When Rb₂YGaSi₄O₁₂ (C2/c) is calculated with r2SCAN with spin–orbit coupling, the r2SCAN-calculated gap including spin-orbit effects is 4.93 eV.